The (110) surface of Ti3Mo2Pt (space group P4/mmm) (4.4 Å film) was studied in DFT-HSE06 (remark: doubtful: it includes the strain energy of another functional's geometry), where its surface energy per unit area equals 2.37 J/m².
The (111) facet of YGa3 intermetallic (space group Pm-3m) (14.6 Å film) was studied in PET-OMAD-S (machine-learned potential), where its surface energy per unit area equals 0.96 J/m².
Within DFT-PBEsol, the (001) surface of TiNb2Ru6Al3 (space group Immm) (12.9 Å film) is found to have a surface energy per unit area of 2.73 J/m².
The (100) surface of Ti2Ni2CuAl5 (space group P4/mbm) (17.4 Å film) was studied in DFT-HSE06 (remark: doubtful: it includes the strain energy of another functional's geometry), where its surface energy per unit area equals 2.03 J/m².
Within DFT-PBEsol, the (101) surface of Rb2TeCl6 (space group I4/m) (17.7 Å film) is found to have a surface energy per unit area of 0.06 J/m².
Within DFT-r2SCAN, the (110) surface of MgNbZn2 (space group P4/mmm) (8.3 Å film) is found to have a surface energy per unit area of 1.41 J/m².
The (110) surface of Au3Cu (space group Pmmm) (6.1 Å film) was studied in PET-MAD-S 1.6 (machine-learned potential), where its surface energy per unit area equals 1.19 J/m².
The (100) facet of Pd3Ni intermetallic (space group I4/mmm) (5.7 Å film) was studied in HSE03 (remark: doubtful: it includes the strain energy of another functional's geometry), where its surface energy per unit area equals 1.27 J/m².